With derived from r2SCAN and from the RPA on the volume (on r2SCAN's orbitals), we obtain for orthorhombic CsAgBr₂ [Cmcm, no. 63] a RPA contraction of 3.8 %.